DFT results

MgTa2Pd9 (P4/mmm, No. 123), neutral N_i center, 24-atom supercell, elemental reference states
functional: r²SCAN+D3(BJ)
E_form: 1.00 eV

TiSnPt2Se8 (P3m1, No. 156), neutral Ti_Pt center (site 1 of 2), 36-atom supercell, elemental reference states
functional: PET-OMat-S (machine-learned potential)
remark: doubtful: it includes the strain energy of another functional's geometry
E_form: -1.32 eV

TiNb2Mo3 (Cmm2), neutral Mo vacancy (next to 8 Mo), 24-atom cell, from the pure elements
functional: WC
remark: doubtful: it includes the strain energy of another functional's geometry
E_form: 3.84 eV

LuCu2O4 (I4_1/a, No. 88), neutral V_Cu center, 28-atom supercell, elemental reference states
functional: MACE-MPA-0 (machine-learned potential)
E_form: 2.29 eV